## AlSCl [R3m]
r²SCAN+D3(BJ) results
bulk modulus: 29 GPa

## Al2SeSCl2 [Pm]
PET-OMAD-S+D3(BJ) (machine-learned potential) results
bulk modulus: 28 GPa

## Co2B3 [P6_3/mmc]
PET-OMat-S (machine-learned potential) results
bulk modulus: 261 GPa

## Rb2GeBr3Cl2I [P1]
PBEsol results
bulk modulus: 12 GPa

## Fe2MnRh6Ti3 [C2/m]
PET-OMat-S (machine-learned potential) results
remark: not the ground state
bulk modulus: 162 GPa

## Y2ZnIn [Amm2]
PET-MAD-S 1.6 (machine-learned potential) results
bulk modulus: 59 GPa

## Ga4NPAs2 [P-4m2]
PET-MAD-S 1.6 (machine-learned potential) results
bulk modulus: 87 GPa

## Ru7Fe [Fm-3m]
PET-OMat-S (machine-learned potential) results
bulk modulus: 256 GPa

## Ga3Y2 [Cmcm]
PBEsol results
bulk modulus: 77 GPa

## K3SeF [Pm-3m]
PBEsol+D3(BJ) results
bulk modulus: 29 GPa

## Al2In6O [Fm-3m]
r2SCAN results
bulk modulus: 45 GPa

## Zn3SnPb2As3Sb3 [Cm]
PBEsol results
bulk modulus: 47 GPa

## Sc4RhNi2Ga [R-3m]
MACE-MPA-0 (machine-learned potential) results
bulk modulus: 102 GPa

## PtSi2 [Pnnm], on the lattice of PtGe2
rev-vdW-DF2 results
bulk modulus: 69 GPa

## NiAlMo8Ti2 [P-1]
PET-OMat-S (machine-learned potential) results
bulk modulus: 192 GPa

## BiSc2LiO6 [R3], ordering with R3 symmetry, 12% of pairs unlike
MACE-MPA-0 (machine-learned potential) results
bulk modulus: 86 GPa

## cubic inverse perovskite Sr3SiO
vdW-DF-C09 results
bulk modulus: 55 GPa

## Ni5PtCo6 [Immm]
MACE-MPA-0 (machine-learned potential) results
bulk modulus: 224 GPa

## CoNi2Li [P4/mmm]
PBEsol results
bulk modulus: 111 GPa

## RhCo2 [Fd-3m]
MACE-MPA-0 (machine-learned potential) results
bulk modulus: 231 GPa

## Rb2GeClBr3 [Immm]
PET-OMAD-S (machine-learned potential) results
bulk modulus: 19 GPa

## Co5Al6 [Immm]
PBEsol results
bulk modulus: 171 GPa

## Ti3Ta2C2N3 [P3m1]
MACE-MPA-0 (machine-learned potential) results
bulk modulus: 272 GPa

## W5Ti [C2/m]
r2SCAN results
bulk modulus: 276 GPa